DFT results

Crystal & System & Functional & Remark & s-channel spin population in the atom's projector augmented-wave sphere [electrons] & np↑ − np↓ within the atomic PAW sphere [electrons] \\
\hline
underdense amorphous InGaZnO4 of density 4.75 g/cm³ & O atom (neighbours In at 2.14 Å (which has 5 O), Zn at 2.16 Å (4 O), In at 2.23 Å (5 O), In at 2.28 Å (5 O); 2.33 Å from the defect) at interstitial H (charge 0; as H on metal; nearest metals Zn at 1.7 Å, In at 2.6 Å, In at 2.8 Å, In at 3.0 Å and Ga at 3.2 Å) & LAK on r2SCAN geometries & a learned potential made the glass; the structure isn't a minimum in HSE06; this form is never the stable one in HSE06 & 0.004 & 0.081 \\